DFT results

formula & space group & case & functional & remark & result \\
\hline
AlMe3 adsorbed on bare amorphous Al2O3 & - & coverage 0.90 per nm², reacted: split into AlC2H6 (on Al and O) and CH3 (on Al), 1 Al-C bond opened & ωB97M-V//r2SCAN+rVV10 & not checked against measurements; one small patch, and a learned potential made the glass; counts from the monomer, though the vapour can be largely dimers; other products may be lower & ΔE_ads, reactive, from the gas phase (exothermic < 0) -3.11 eV \\
wurtzite Al0.67Sc0.33N with Mg on 4.17% of the cation sites and O on 4.17% of the anion sites & - & stress-free, one quasi-random Al30Sc16Mg2N46O2 cell & DFT-PBEsol & the same calculation in r2SCAN+rVV10 missed its lab check & thickness-extensional coupling factor squared, k_t² 30.6 % \\
bare monoclinic HfO2(-111) & - & one impact of a neutral 35 eV Ar atom, incident along the normal, on a line that passes 0.80 Å from O 1.2 Å below the top and 1.59 Å from Hf 1.2 Å below the top, slab at 0 K, depths below the host's highest atom, negative above it & r2SCAN molecular dynamics & one trajectory, not a mean & instantaneous slab kinetic energy (t = 337.8 fs) 10.21 eV \\
one Mo atom on free-standing monolayer 1H-WS2 with a vacancy of one W and three of its S neighbours (cut from the upper face) & - & where it lands from below & r2SCAN+rVV10 & - & atoms-in-molecules (AIM) charge on Mo 0.86 e; μ_Mo (Hirshfeld) 0.00 μ_B; net spin magnetization 0 μ_B; minimum Mo–S distance 2.35 angstrom; minimum Mo–W distance 2.98 angstrom \\
N dopant at the O site of amorphous Ga-Zn-O with cation ratio Ga:Zn = 1:2 & - & at an O site originally bonded to Ga at 1.82 Å, Zn at 1.92 Å, Zn at 1.99 Å & DFT-r2SCAN & a learned potential made the glass; not checked against measurements, and a related check on crystals missed; the RPA puts such levels lower in energy; one site in one model & trap depth Ec − Et (−/+) 1.12 eV \\
a-SiO2 with OH coverage of 4.1 nm⁻² & - & C atom (in a molecule with no bond to the surface; bonded to 3 H and C; one of 4 alike) of intact adsorbed Si(OEt)4, coverage 0.69 per nm² & r2SCAN+rVV10 & one small patch, and a learned potential made the glass; the surface is metastable, as it has a lower form & bond distance R(C–H) 1.09 angstrom; bond length d(C-C) 1.51 angstrom; height above the topmost non-hydrogen atom of the adsorbate-free surface 2.9 angstrom \\
interstitial H2 molecule in amorphous In-Ga-Zn oxide (In:Ga:Zn = 2:1:3) & - & mean over sites beside voids, Fermi level at the conduction band minimum, against H2 gas & DFT-r2SCAN & a learned potential made the glass; not checked against measurements & defect formation energy for undissociated H2 at charge 0 0.23 eV \\
gaseous diethylzinc (ZnEt2) & - & C atom (bonded to 2 H, C and Zn; one of 2 alike), isolated molecule & r2SCAN ΔSCF on r2SCAN+rVV10 geometries & its lab check passed, but lacked some of these elements & EB(C 1s) (E_vac = 0, calibrated to one experimental line) 289.46 eV; EB(C 1s) − EB(C 1s of C bonded to 4 H in gas-phase CH4) -1.39 eV; C 1s CLS in the initial-state approximation, relative to C bonded to 4 H in an isolated CH4 molecule -0.08 eV; screening contribution to the C 1s binding energy shift with respect to C bound to 4 H atoms in gaseous CH4 -1.31 eV \\
bare Pt(111) & - & one impact of a neutral 6.8 eV Xe atom, incident at 30° from the normal, on a line that passes 1.76 Å from Pt at the top and 1.02 Å from Pt at the top, slab at 0 K, depths below the host's highest atom, negative above it & r2SCAN molecular dynamics & one trajectory, not a mean & instantaneous slab kinetic energy (t = 377.7 fs) 1.99 eV; instantaneous slab kinetic energy (t = 419.7 fs) 1.28 eV \\
one added water molecule (whole or as two hydroxyls) in amorphous In-Ga oxide (In:Ga = 2:1) & - & at a site beside a void where it rests at charge 0 as two hydroxyls, with O bonded to Ga at 1.88 Å, Ga at 1.98 Å, and O bonded to In at 2.14 Å, In at 2.20 Å & HSE06 (relaxed in HSE06) & a learned potential made the glass; not checked against measurements, and a related check on crystals missed; one site in one model & E(2 OH) − E(intact molecule) -0.12 eV \\
a-GaZnO (Ga:Zn = 5:1) & - & O atom (bonded to 2 Ga and 1 Zn; 2.14 Å from the defect) at an O vacancy (charge +2; the missing O was bonded to 3 Ga; nearest metals Ga at 2.3 Å, Ga at 2.3 Å, Ga at 2.6 Å, Ga at 2.8 Å and Ga at 3.5 Å) & DFT-r2SCAN & such values missed their lab check; a learned potential made the glass & ¹⁷O quadrupole coupling C_Q (eQV_zz/h) 4.85 MHz; quadrupolar asymmetry 0.80 \\
O vacancy with added NH near the a-Al2O3/a-InGaZnO4 interface & - & 0.7 Å into the amorphous InGaZnO4 from interface 2 & DFT-r2SCAN & one site in one model; a lower structure may be missing; not checked against measurements & ΔE of passivation exchanging atoms with molecular N2 and H2 (negative means exothermic), EF = midgap of amorphous InGaZnO4 0.24 eV; reaction energy of defect + NH3 → passivated defect + H2 (negative if exothermic), Fermi level at mid-gap of amorphous InGaZnO4 1.23 eV \\
amorphous In-Ga-Zn oxide (In:Ga:Zn = 1:2:1) & - & Zn atom (bonded to 3 O; to 4 O without the defect; 2.08 Å from the defect) at an O vacancy holding one H (charge +1; as H on metal; the missing O was bonded to 1 Ga and 3 Zn; nearest metals Zn at 1.7 Å, Zn at 1.9 Å, Zn at 2.1 Å, Ga at 2.7 Å and In at 3.5 Å) & LAK on r2SCAN geometries & such values missed their lab check; a learned potential made the glass; the sign means little, as η is near 1 & C_Q(⁶⁷Zn) 41.0 MHz \\
vacuum-separated Hf0.5Zr0.5O2 (001) slab containing 3 cation planes and constructed from the non-centrosymmetric orthorhombic structure (space group Pca2_1) & - & polar axis c, Hf and Zr in alternate planes, with 1 × (OH⁻ added on the positive face and H⁺ added on the negative face) per 26 Å² cell & r2SCAN+rVV10 & not checked against measurements; sensitive to the arrangement of H; the k-mesh can miss a band edge & ionisation energy of the positively polarised face 6.20 eV; IP (P⁻ surface) 6.48 eV; E_vac − E_CBM at the positive polar face 2.61 eV; EA (negative polar face) 2.89 eV; computed band-gap energy (counting any surface states) 3.59 eV \\
a-InZnO (In:Zn = 1:3) & - & O atom (bonded to 1 In and 3 Zn; 3.29 Å from the defect) at an O vacancy (charge +2; the missing O was bonded to 2 In and 2 Zn; nearest metals In at 2.2 Å, Zn at 2.5 Å, Zn at 2.5 Å, In at 2.7 Å and In at 3.2 Å) & HSE06 on r2SCAN geometries & such values missed their lab check; a learned potential made the glass; the sign means little, as η is near 1 & ¹⁷O quadrupole coupling C_Q (eQV_zz/h) -4.58 MHz \\
reaction Rh(cod)Cp(g) + 35/2 HCHO(g) → Rh(s) + 35/2 CO(g) + 13 CH4(g) & - & cod: 1,5-cyclooctadiene & ωB97M(2) with measured sublimation enthalpies & the same calculation in ωB97M-V missed its lab check & reaction enthalpy ΔH at T = 298 K -12.52 eV \\
the gas-phase ion-pair formation e⁻ + RhF → Rh⁺ + F⁻ + e⁻ & - & - & r2SCAN-D4//ωB97X-D3(BJ) & not checked against measurements; an electronic state is unsure; an atom's spin-orbit lowering may be too small & minimum energy thermochemically required for the reaction at 0 K 8.45 eV \\
fcc ScH2 & - & r2SCAN structure & DFT-r2SCAN & - & ρλ at constant λ 12.7 ×10⁻¹⁶ Ω m² \\
Al3Sc & Pm-3m & V_Al–He complex, He next to 8 Al and 4 Sc, including the vacancy's formation, He taken from He gas, removed Al referred to the pure element & PBEsol on rescaled r2SCAN geometries & not checked against measurements & solution energy E_sol excluding zero-point energy 2.83 eV; zero-point-corrected dissolution energy (zero-point term from r²SCAN) 2.90 eV \\
H/Ge(001)-(2×1) with ε∥ = −1.5% & - & reaction H* + H* → H2(g) (recombinative desorption; both atoms leave one Ge atom) with both atoms from the first of two neighbouring top atoms that aren't dimerised (GeH-H and GeH-H), 2.48 nm² cell & transition-state theory on ωB97M-V//r2SCAN+rVV10 with a CCSD(T) cluster correction & r2SCAN+rVV10 missed its lab check on barriers & lg(k/s⁻¹) at 300 °C -1.8; lg(k/s⁻¹) at 400 °C 0.5; lg(k/s⁻¹) at 500 °C 2.2 \\
isolated neutral Cl–W diatomic system & - & lowest electronic state found & scalar-relativistic r2SCAN & - & HOMO eigenvalue at an interatomic distance of 0.3 Å -4.63 eV; HOMO eigenvalue at an interatomic distance of 0.35 Å -4.64 eV; HOMO eigenvalue at an interatomic distance of 0.4 Å -4.10 eV; HOMO eigenvalue at an interatomic distance of 0.45 Å -3.96 eV; HOMO eigenvalue at an interatomic distance of 0.5 Å -4.07 eV; HOMO eigenvalue at an interatomic distance of 0.6 Å -4.77 eV \\
hexagonal CdSe & - & substitutional gadolinium impurity at the cadmium site, with the pure elements as reservoirs & DFT-HSE06 & the guest's 4f shell is frozen; not checked against measurements & defect formation energy with EF halfway between the VBM and CBM -2.92 eV; q minimizing the formation energy E_f(q) at EF = Eg/2 above the VBM 1 e; defect formation energy of the +1 charge state for EF at the valence band edge -3.71 eV \\
4H-SiC & P63mc & oxygen–hydrogen complex (O_{i}–H_{i}), in its lowest form at each charge & DFT-r2SCAN & not checked against measurements & relaxation volume in charge state -1 with the Fermi level at the valence band maximum 12.7 Å3; relaxation volume for q = -1, EF at the CBM 12.4 Å3; strain derivative of the defect formation energy, dE_f/dε, for biaxial tension in the (001) plane, q = -1, EF at the VBM -346 meV/%; rate of change of the formation energy with uniaxial-stress tensile strain along [100], q = -1, Fermi energy at the valence band edge, lowest value over orientations -198 meV/%; upper limit over orientations of the formation energy vs. tensile strain slope, uniaxial stress along [100], charge -1, Fermi energy at the valence band edge -19 meV/% \\
gas-phase DEA pathway of CoF(CO)3 with CoF(CO)2⁻ as the ionic fragment and CO as the neutral fragment & - & - & PBE0-D3(BJ)//ωB97X-D3(BJ) & not checked against measurements; a ground state's spin is unsure & minimum energy thermochemically required for the reaction at 0 K -0.69 eV \\
bare monoclinic ZrO2(-111) & - & reaction Hf(NMe2)4 → Hf(NMe2)3* + NMe2* (dissociative adsorption), 1.33 nm² cell & rev-vdW-DF2//r2SCAN+rVV10 & not checked against measurements & adsorption energy before reaction (negative if bound) -3.08 eV; reaction energy relative to the separated reactants -2.65 eV; ΔE_rxn from the separated reactants to the product, at the most favourable site found -3.37 eV \\
Si(111), with one H on each top Si atom & - & band of the antisymmetric C-H stretch of CH3 bonded to N (6 modes per cell) at the reacting site after the step Si-H* + Hf(NEtMe)4 → Si-Hf(NEtMe)3* + HNEtMe, 1.2 nm² cell & rev-vdW-DF2 & the product may have lower forms & bond length averaged over the stretching bonds 1.108 angstrom \\
isolated neutral Y–La diatomic system & - & lowest electronic state found, classical scattering by the repulsive part of the potential, by centre-of-mass energy & scalar-relativistic LDA & not checked against measurements & cross section for momentum transfer at an energy of 100 eV 5.58 Å²; cross section for momentum transfer at an energy of 300 eV 3.51 Å²; cross section for momentum transfer at an energy of 1000 eV 1.90 Å²; cross section for momentum transfer at an energy of 3000 eV 1.02 Å² \\
amorphous InGaZnO_x (In/Ga/Zn molar ratio 2/1/1) & - & H atom (neighbours Zn at 1.65 Å (which has 3 O), In at 2.04 Å (5 O); nearest O at 2.78 and 2.94 Å) at an O vacancy holding one H (charge +1; as H on metal; the missing O was bonded to 1 In, 1 Ga and 1 Zn; nearest metals Zn at 1.7 Å, In at 2.1 Å, Ga at 2.5 Å, Ga at 3.0 Å and Zn at 3.6 Å) & HSE06 on r2SCAN geometries & such values missed their lab check, which had only other elements; a learned potential made the glass; includes a lasting rearrangement of the glass & quadrupolar coupling C_Q(²H) 0.059 MHz; quadrupolar asymmetry 0.29 \\
gas-phase dissociative ionization e⁻ + Ru(acac)(cod) → Ru(cod)⁺ + acac + 2 e⁻ & - & acac: acetylacetonato, cod: 1,5-cyclooctadiene & r2SCAN-D4//ωB97X-D3(BJ) & not checked against measurements & minimum energy thermochemically required for the reaction at 0 K 10.41 eV \\
ZrB2 & P6/mmm & substitutional copper impurity at the boron site & PBEsol on r2SCAN geometries & not checked against measurements; may not be converged with the cell's size & Cu impurity formation energy, referenced to bulk Cu and bulk B 2.51 eV \\
gas-phase reaction VF4 + H2O → VF3(OH) + HF & - & - & r2SCAN-D4//PBE0-D3(BJ) & not checked against measurements & molar enthalpy of reaction, Δ_rH_m, at 298 K 23.7 kJ/mol \\
the reaction cyclo[C(C(CH)(CH3))CHCHC(CH2)CHCH]* → cyclo[C(C(C)(CH3))CHCHC(CH2)CHCH]* + H* on Ru(0001) & - & - & rev-vdW-DF2 & - & d(C–H) at the transition state for the bond being cleaved 1.56 angstrom; magnitude of the imaginary frequency at the transition state in the rigid-slab approximation 804 1/cm; net charge on the adsorbate at the saddle point (Bader partitioning) -0.89 e; ZPE(TS) − ZPE(reactant state) -0.08 eV \\